First-principles data

C3HfSi2 [Imm2] by HSE06 → computed bandgap energy 1.3 eV
Cu2IrNi(110) surface [P4mm], film thickness 7.4 Å by SevenNet-l3i5 (machine-learned potential) → γ_surf 1.9 J m⁻²
AlNbNi2(110) surface [P4/mmm], film thickness 9.8 Å by r2SCAN+rVV10 → γ_surf 2.4 J m⁻²
AlIn2N4Sc [Pm] by PET-MAD-S 1.6 (machine-learned potential) → cell volume per atom 14 A^3/atom
Na3Sn2F6Cl [R-3c] by HSE06 (remark: doubtful: it includes the strain energy of another functional's geometry) → E_f -2.4 eV/atom
Al2As3Sc3Se3 [Pmm2] by WC → hole effective mass (harmonic mean over directions) 1.211 m_e
NbRu5Si4 [P4/mmm], (110) surface, 4.1 Å film by HSE06 → computed bandgap energy 0.0 eV
CaCu2O3 [Pmmn], Sr_Ca center, substituted fraction x = 1/8 by r²SCAN → substitution energy 0.3 eV
CuNb2, (001) film, approx. thickness 9 Å, Cr instead of the outermost Nb by PBEsol+SOC → density of states within about 0.2 eV of the Fermi energy 0.983 states/eV per atom, largest on-site spin moment 2.124 μB, magnitude of the largest atomic orbital magnetic moment 0.021 μB
Al3InP4(010) surface [Cm], film thickness 3.9 Å by mBEEF → electron affinity 3.7 eV
Nb2Mo3Si10 [Fmmm], neutral Si-on-Mo antisite (site 1 of 2), 45-atom cell by r2SCAN+SOC → density of states within about 0.4 eV of the Fermi energy 0.206 states/eV per atom
Fe2K3NaO8 [P-3m1] by HLE17 → largest on-site spin moment 1.383 μB
NbSe2IBr [P-1], S substituting for I, 1 in 6 by LDA → net spin magnetization integrated over the cell 1 μB, largest on-site spin moment 0.325 μB
Cr3C2 [R-3c], (0001) surface, 4.5 Å film by PBEsol → γ_surf 3.3 J m⁻²
CaHgO2(11-20) surface [R-3m], film thickness 7.1 Å by r2SCAN+SOC (remark: doubtful: it includes the strain energy of another functional's geometry) → γ_surf 0.7 J m⁻²
La3Fe2B2N3 [I4/mmm], (100) surface, 5.5 Å film by PBEsol → net magnetization 0.4 Bohr magnetons per atom
Mg2O7V2(110) surface [C2/m], film thickness 5.0 Å by HISS → electron affinity 4.0 eV
Ag2GeSiSr [I4mm], Al_Si center, substituted fraction x = 1/5 by HSE06 → density of states within about 0.4 eV of the Fermi energy 0.291 states/eV per atom
Se3TaTl(010) surface [Pnma], film thickness 5.4 Å by r²SCAN → computed bandgap energy 1.2 eV
Ca3ZnAl3Sn2 [P31m], In substituting for Sn, 1 in 12 by PBEsol → substitution energy 0.6 eV
Ag2CdSe4Sn [I-42m], Cl_Se center, substituted fraction x = 1/20 by AM05 (remark: doubtful: it includes the strain energy of another functional's geometry) → substitution energy 0.0 eV
CaPS3 [R-3], sheet, 3 layers by SCAN+rVV10 → ionization potential (IP) 7.1 eV
Br6Li2U [P-31c], sheet, thickness of 2 layers by LDA+U (remark: not the ground state) → ionization potential (IP) 7.6 eV
B1 NpS(110) surface, film thickness 9.6 Å by LDA → density of states within about 0.2 eV of the Fermi energy 3.556 states/eV per atom, spin polarisation near the Fermi level 84.23 %, largest on-site spin moment 3.520 μB
RbS2Sb [P-1], As_S center (site 4 of 4), substituted fraction x = 1/16 by r²SCAN (remark: doubtful: the result may have an error that comes from the set-up or the analysis) → largest on-site spin moment 0.418 μB
La6SbTe3S2 [C2/m], (010) surface, 19.6 Å film by WC → E_vac − EF 2.3 eV
Mo13Ta2 [P-1], neutral Ta_Mo center (site 1 of 7), cell size N_atoms = 30 by r²SCAN → density of states within about 0.4 eV of the Fermi energy 0.499 states/eV per atom
CSeTa2Te [P3m1], sheet, 1L nanosheet by MS-B86bl → density of states within about 0.2 eV of the Fermi energy 0.179 states/eV per atom
BaLi2Mg2Si2 [R-3m], Cd_Li center, substituted fraction x = 1/14 by BEEF-vdW → density of states within about 0.4 eV of the Fermi energy 0.172 states/eV per atom
Mg2Ga9Al [P4/mmm], neutral Ga vacancy (site 1 of 4), 24-atom cell by SCAN+rVV10 → density of states within about 0.4 eV of the Fermi energy 0.361 states/eV per atom
Bi3Ge2SbSe8 [Pm] by r2SCAN+rVV10 → hole effective mass (harmonic mean over directions) 0.336 m_e, mixing enthalpy with respect to R3m GeBi2Se4 and R3m GeSb2Se4 1.053 meV atom⁻¹
GaInS2 [P2_1/m] by PET-OMat-S (machine-learned potential) → E_f -0.5 eV/atom